Simulation summary

MgZn3Ag2F10 [Cm] by DFT-PBEsol → formation energy per atom -2.1 eV per atom
In5GaAl2N4P4 [Pm] by PET-OMAD-S (machine-learned potential) → formation energy per atom -0.2 eV per atom
Ti2WCu4Al [P21/m] by r²SCAN+D3(BJ) (remark: doubtful: it includes the strain energy of another functional's geometry) → formation energy per atom 0.0 eV per atom
Rh4NiPt3Ge4 [P-43m] by DFT-PBEsol → formation energy per atom -0.4 eV per atom
Ti2PBi [P6_3/mmc] by PET-MAD-S 1.6 (machine-learned potential) → formation energy per atom -0.9 eV per atom
Sc4IrBi2 [I4/mcm] by r²SCAN+rVV10+SOC (remark: doubtful: it includes the strain energy of another functional's geometry) → formation energy per atom -0.9 eV per atom
LiRuO3 [P2_1/m] by r²SCAN+rVV10 → formation energy per atom -1.4 eV per atom
InGaO2 [R-3m] by r²SCAN+D3(BJ)-ATM (remark: doubtful: it includes the strain energy of another functional's geometry) → formation energy per atom -1.7 eV per atom
MoCo5Pt6 [Immm] by DFT-r2SCAN (remark: doubtful: it includes the strain energy of another functional's geometry) → formation energy per atom -0.2 eV per atom
CdHg4Se3STe [C222_1] by DFT-PBEsol → formation energy per atom -0.3 eV per atom
CaMg4La5 [P4/mmm] by DFT-r2SCAN → formation energy per atom -0.1 eV per atom
Pb10TeSSe8 [P-1] by DFT-HSE06 → formation energy per atom -0.6 eV per atom